DFT results

With r²SCAN with half a core hole, we obtain for an O atom (neighbours Ga at 1.85 Å (which has 5 O), In at 2.08 Å (4 O), In at 2.10 Å (6 O); 3.79 Å from the defect) at an O vacancy (charge 0; the missing O was bonded to 3 In and 1 Ga; nearest metals In at 1.9 Å, In at 2.0 Å, In at 2.5 Å, Ga at 2.5 Å and Ga at 2.9 Å) in InGaZnO₄ in the amorphous phase (1 eV broadening, energy scale calibrated to ZnO's measured peak) (remark: not checked against measurements; a learned potential made the glass) an O K-edge absorption cross section at the 1st of 3 peaks of 1.33 Mb, a cross section at the 2nd of 3 maxima in the O K-edge NEXAFS of 0.70 Mb and an O K-edge XANES peak cross-section (peak 3 of 3) of 0.63 Mb.
Calculations on RhSi (rhodium silicide) [Pnma] (0.2 at.% excess Rh) with PBEsol + dilute-defect thermodynamics (remark: the same calculation in r2SCAN missed its lab check on diffusion in compounds) yield an Ea^eff (V_Si, a axis, 300 °C), formation + migration of 2.46 eV.
Calculations on SiMe4 adsorbed on a free monolayer of MoS2, with one top S in 16 missing (coverage 0.72 per nm², intact) with r²SCAN+rVV10 (remark: not checked against measurements) yield a ΔE_ads (negative means binding) of -0.40 eV.
Calculations on SiH adsorbed on Mo(110) (1.12 nm² cell) with rev-vdW-DF2 yield an eΦ at an adsorbate coverage of 0.9 per nm² of 4.88 eV, an average Bader charge per adsorbate at a coverage of 0.9 nm⁻² of -0.33 e, an eΦ at an adsorbate coverage of 2.7 per nm² of 4.90 eV, an average Bader charge per adsorbate at a coverage of 2.7 nm⁻² of -0.28 e, an eΦ at an adsorbate coverage of 5.3 per nm² of 4.76 eV and an average Bader charge per adsorbate at a coverage of 5.3 nm⁻² of -0.23 e.